At the derived from HSE06, and from the study of self-trapping (r²SCAN, with the carrier's self-interaction removed), with any spin-orbit correction level, Na2ZnS2 [Ibam] shows a computed band gap (including any spin-orbit correction) minus the self-trapped hole level depth of 2.56 eV.
At the derived from HSE06, and from the study of self-trapping (r²SCAN, with the carrier's self-interaction removed), with any spin-orbit correction level, Sc2SnO5 [Cmcm] shows a computed band gap (including any spin-orbit correction) minus the self-trapped hole level depth of 3.70 eV.